Simulation summary

According to RPBE on rescaled r2SCAN geometries, a freestanding (0001) thin film (t = 2.16 nm) of tantalum mononitride (TaN) [#187] (atomic layers: 15, termination: Ta on both faces) (remark: not checked against measurements) has an excess energy with respect to bulk at 0 K with metallic tantalum as the reference for surplus atoms of 0.187 eV/atom and a nominal-area surface energy γ (0 K, excess atoms at the chemical potential of bulk Ta metal) of 2.96 J m⁻².